{"formula": "CH2 on F-precovered Ru(0001) (11.8 F/nm²)", "case": "surface cell area 1.02 nm²", "xc": "rev-vdW-DF2", "smallest bond length between C of the adsorbate and Ru of the surface [Å]": 2.06, "smallest bond length between H of the adsorbate and Ru of the surface [Å]": 1.91, "longest carbon-hydrogen bond length in the adsorbate [Å]": 1.18}